r2SCAN+U with the gap of HSE06, with independent particles predicts that orthorhombic Cu₂SrO₃ (Cmmm, #65) has an extinction coefficient k of the film at 193 nm of 0.61 and a Re(ñ) of the film at 193 nm of 1.77.
r2SCAN+D4, with independent particles gives A7 antimony an extinction coefficient k of the film at 193 nm of 1.87 and a Re(ñ) of the film at 193 nm of 0.75.
r2SCAN, with independent particles predicts that cubic W₄TiZr (F4̄3m, #216) has an extinction coefficient k of the film at 193 nm of 2.78, a Re(ñ) of the film at 193 nm of 1.38 and a thickness for OD 3 at 193 nm of 39 nm.
r2SCAN, with independent particles gives monoclinic InZnAg₄ (C2/m, #12) an extinction coefficient k of the film at 193 nm of 1.23, a Re(ñ) of the film at 193 nm of 0.96 and a thickness for OD 3 at 193 nm of 92 nm.
r2SCAN, with independent particles predicts that tetragonal Au₄Ag₂Sr (I4/mmm, #139) has an extinction coefficient k of the film at 193 nm of 1.30 and a Re(ñ) of the film at 193 nm of 1.24.
r2SCAN, with independent particles predicts that orthorhombic Ni₄Sr₃Li₃N₄ (Immm, #71) has an extinction coefficient k of the film at 193 nm of 0.96 and a Re(ñ) of the film at 193 nm of 1.38.
r2SCAN, with independent particles predicts that rock-salt hafnium carbide has an extinction coefficient k of the film at 193 nm of 1.70 and a Re(ñ) of the film at 193 nm of 2.14.
r2SCAN, with independent particles predicts that tetragonal CuWTi (P4/nmm, #129) has an extinction coefficient k of the film at 193 nm of 2.77, a Re(ñ) of the film at 193 nm of 1.47 and a thickness for OD 3 at 193 nm of 39 nm.
r2SCAN, with independent particles gives Cu3AsSe3S (Cm) an extinction coefficient k of the film at 193 nm of 1.88 and a Re(ñ) of the film at 193 nm of 2.39.
r2SCAN with the gap of HSE06, with independent particles gives monoclinic W₃Pr₂O₁₂ (C2/c, #15) an extinction coefficient k of the film at 193 nm of 0.61 and a Re(ñ) of the film at 193 nm of 2.70.
r2SCAN with the gap of HSE06, with independent particles predicts that rhombohedral AlZnSbTe (R3m, #160) has an extinction coefficient k of the film at 193 nm of 2.57 and a Re(ñ) of the film at 193 nm of 1.36.
r2SCAN+rVV10, with independent particles predicts that trigonal Sn₂In₃Ba (P3̄m1, #164) has an extinction coefficient k of the film at 193 nm of 1.93 and a Re(ñ) of the film at 193 nm of 0.42.
r2SCAN+rVV10, with independent particles predicts that cubic ZnNbTi₂ (Fm3̄m, #225) has an extinction coefficient k of the film at 193 nm of 1.84, a Re(ñ) of the film at 193 nm of 1.19 and a thickness for OD 3 at 193 nm of 60 nm.
r2SCAN, with independent particles gives monoclinic InZnBa (C2/m, #12) an extinction coefficient k of the film at 193 nm of 1.55 and a Re(ñ) of the film at 193 nm of 0.66.
r2SCAN, with independent particles predicts that cubic Fe₂Nb₄N (Fd3̄m, #227) has an extinction coefficient k of the film at 193 nm of 2.39, a Re(ñ) of the film at 193 nm of 1.39 and a thickness for OD 3 at 193 nm of 46 nm.
r2SCAN with the gap of HSE06, with independent particles predicts that Ba2PrSbO6 (R-3) has an extinction coefficient k of the film at 193 nm of 0.10 and a Re(ñ) of the film at 193 nm of 2.74.
r2SCAN, with independent particles predicts that rhombohedral Co₃Se₈ (R3̄, #148) has an extinction coefficient k of the film at 193 nm of 1.43 and a Re(ñ) of the film at 193 nm of 1.49.
r2SCAN+U with the gap of HSE06, with independent particles predicts that monoclinic NiKSbO₄ (C2, #5) has an extinction coefficient k of the film at 193 nm of 0.51 and a Re(ñ) of the film at 193 nm of 2.04.
r2SCAN with the gap of HSE06, with independent particles predicts that monoclinic CdCsAsO₄ (P2₁/m, #11) has an extinction coefficient k of the film at 193 nm of 0.30 and a Re(ñ) of the film at 193 nm of 1.93.
r2SCAN, with independent particles gives rhombohedral GaRu₄Mn₂Ge (R3̄m, #166) an extinction coefficient k of the film at 193 nm of 2.19, a Re(ñ) of the film at 193 nm of 1.53 and a thickness for OD 3 at 193 nm of 50 nm.
r2SCAN, with independent particles gives tetragonal Fe₂YGe₂ (I4/mmm, #139) an extinction coefficient k of the film at 193 nm of 2.24, a Re(ñ) of the film at 193 nm of 1.79 and a thickness for OD 3 at 193 nm of 48 nm.
r2SCAN, with independent particles predicts that monoclinic Sn₈Ba₃Li₄ (C2/m, #12) has an extinction coefficient k of the film at 193 nm of 1.78 and a Re(ñ) of the film at 193 nm of 0.85.
r2SCAN+rVV10, with independent particles gives orthorhombic BiRhMg (Pnma, #62) an extinction coefficient k of the film at 193 nm of 2.14, a Re(ñ) of the film at 193 nm of 1.59 and a thickness for OD 3 at 193 nm of 50 nm.
r2SCAN, with independent particles gives hexagonal InCo (P6/mmm, #191) an extinction coefficient k of the film at 193 nm of 2.10, a Re(ñ) of the film at 193 nm of 1.21 and a thickness for OD 3 at 193 nm of 53 nm.